First-principles data

At the GGA-PBEsol level, wurtzite beryllium oxide (P63mc, hexagonal) shows a D_calc of 3.02 g cm⁻³. When it is measured, the density is 3.01 g/cm³ (theoretical density).

At the r²SCAN level, the (111) surface of Zr2SiN4 (Fd-3m) shows a surface energy of 1.34 J m-2.

At the r²SCAN level, NaZrSe2 (I41/amd) shows an ω_p,mid/ω_p,max (principal values) of 1, a solar-weighted absorptance of a planar surface of 65 %, a visible light transmittance of a film 200 nm thick of 4 %, a plasmonic quality factor −ε_1/ε_2 at 555 nm of 0.00, a 555 nm reflectivity of 18 % and an absolute reflectance anisotropy between polarizations at 555 nm of 5 points.

According to r²SCAN, Mn2YSi2 (I4/mmm, tetragonal) has a net magnetization of 0.00 μ_B/atom.

According to r2SCAN, with independent particles, Sn3Ir2Ni (P-6m2, hexagonal) has a thin-film extinction coefficient (k) at λ = 193 nm of 2.55, a film refractive index at 193 nm of 1.96 and a film thickness required to reach an optical density of 3 at 193 nm of 41 nm.

At the HSE level, MnSi3P5 (P1, triclinic) shows a calculated E_g of 1.48 eV.

At the r²SCAN level, Tc5W2Ge2 (Cmcm, orthorhombic) shows a net magnetization of 0.00 μ_B/atom.

According to r²SCAN, Zn2HgK2SiTe6 (C2/c, monoclinic) has a bulk modulus B_0 of 22 GPa.

According to r²SCAN, PaCsO3 (Pm-3m, cubic) has a modulus of elasticity in shear of 73.2 GPa and an elastic modulus (E) of 187 GPa.

According to r²SCAN, CuNaF4 (I4/mcm, tetragonal) has a net magnetization of 0.00 μ_B/atom.

According to r2SCAN+U, V3AlKO8 (Cm, monoclinic) has a modulus of elasticity in shear of 66 GPa and an elastic modulus (E) of 175 GPa.

According to r²SCAN, In2Nb5Si (I4/mcm, tetragonal) has an average volume per atom of 18.1 A^3/atom.

At the r2SCAN+rVV10 level, CuAu-type silver indium sulfide shows a bulk modulus B_0 of 63 GPa. Experimentally, AgInS2 (chalcopyrite, I-42d) has a bulk modulus of 54.1 GPa.

According to r²SCAN, CoBO3 (Pbca, orthorhombic) has a D_calc of 5.10 g cm⁻³, a formation energy ΔE_cp relative to the most competing phases of 62 meV/atom and an atomization energy per atom of 5.76 eV per atom.

At the r²SCAN level, AlBeLiO3 (R3m, rhombohedral) (temperature: 300, grain: 20) shows a c-axis lattice thermal conductivity at 300 K from the Boltzmann transport equation with r2SCAN of 9.88 W m-1 K-1.

At the HSE level, BiSbAs2 (R3m, rhombohedral) shows a calculated E_g of 0.00 eV.